monoclinic HfO2 (No. 14), fluorine–lanthanum defect pair (F_{O}–La_{Hf}), charge +1, spin 1/2, on the O site with 3 Hf at a mean 2.08 Å, about C1 symmetry, nucleus: Hf with 7 O at 2.02 to 2.28 Å, 3.92 Å from the atom with the most spin | PBEsol on HSE06 geometries (remark: the isotropic part lacks core polarization) | isotropic ¹⁷⁷Hf hyperfine coupling a: 0.70 MHz | axial ¹⁷⁷Hf hyperfine coupling b (A∥ = a + 2b): 3.56 MHz